Compound, Space group, Case, Method, Result
Re-Mn-Ga compound ReMn2Ga, Fm-3m, -, LDA, theoretical E_gap 0.00 eV
ruthenium palladium silicide RuPdSi2, P4/mmm, -, SG4, ρλ perpendicular to the c-axis 11.39 10⁻¹⁶ Ω m²; ρλ along the c-axis 11.07 10⁻¹⁶ Ω m²
Zn6HgS6Se, R3m, -, Stillinger-Weber (force field), elastic stiffness constant C44 22.39 GPa; polycrystalline Poisson's ratio ν (Hill average) 0.357; longitudinal sound velocity v_l (polycrystalline) 4.853 km s⁻¹; aggregate shear-wave velocity V_S 2.288 km s⁻¹; Debye temperature from elastic constants 278.2 K
gold gallium telluride AuGaTe2, I-42d, +1.2% uniaxial strain along [110], PBEsol, lowest ω_opt(Γ) (< 0 if imaginary) 23.30 cm-1